Simulation summary

Hg2Cd3SeS4 (space group I-4m2, No. 119) | r2SCAN+rVV10 and r2SCAN (remark: signs depend on the cell's orientation) | piezoelectric charge coefficient d15: -18.5 pC/N | piezoelectric charge coefficient d31: -8.5 pC/N
HgZnTe2 (space group Pmn2_1, No. 31) | r2SCAN+rVV10 and r2SCAN (remark: signs depend on the cell's orientation) | piezoelectric charge coefficient d15: 4.6 pC/N | piezoelectric charge coefficient d24: 6.4 pC/N | piezoelectric charge coefficient d31: 1.6 pC/N | piezoelectric charge coefficient d32: 0.3 pC/N | piezoelectric charge coefficient d33: -0.7 pC/N